DFT results

crystal & space group & case & method & remark & result \\
\hline
tetragonal Ni4PtFe4Mn & P4mm & (110)-oriented surface, thickness t = 5.4 Å & HSE06 hybrid DFT & - & electronic DOS in a window of about ±0.2 eV centered on the Fermi energy 0.257 states/eV per atom; electron spin polarization in an energy window around E_F -5.96 %; largest single-site spin moment (m_max) 4.376 μ_B \\
δ-SnAu & P63/mmc & tungsten dopant on a gold site (W_Au), on 1 of 16 sublattice sites & DFT-LDA & - & electronic DOS in a window of about ±0.4 eV centered on the Fermi energy 0.444 states/eV per atom \\
tetragonal Ti5Ge2Sb & I4/mcm & neutral germanium vacancy defect (Vac_Ge), supercell size: 32 atoms & r2SCAN meta-GGA & - & average outward breathing displacement of the defect's nearest neighbours 0.010 Å; maximum atomic displacement in the host lattice 0.142 Å \\
Sr2Zn4GeSi3 & P-4m2 & In substituting for Si (4-fold site), 1 in 12 & r2SCAN meta-GGA & - & cell length a 4.316 Å; unit cell dimension c 10.55 Å; average distance from the dopant site to its 4 nearest neighbors 2.709 Å; relative change in volume per atom 1.356 % \\
monoclinic Zr2N2O & C2/m & - & HSE06 hybrid DFT & - & calculated smallest direct gap 3.115 eV \\
trigonal SnInPt4Ba2 & P-3m1 & (10-10)-oriented surface, thickness t = 4.0 Å & HSE06 hybrid DFT & - & calculated band-gap energy 0.0 eV \\
trigonal Zr3SSe5 & P3m1 & - & r²SCAN+D3(BJ) & - & cell length a 3.767 Å; unit cell dimension c 18.35 Å \\
rhombohedral ZnNiBe6 & R-3m & aluminum dopant on a beryllium site (Al_Be) (next to 10 Be, 1 Ni and 3 Zn), on 1 of 24 sublattice sites & HSE06 hybrid DFT & doubtful & ΔE_sub 0.5 eV \\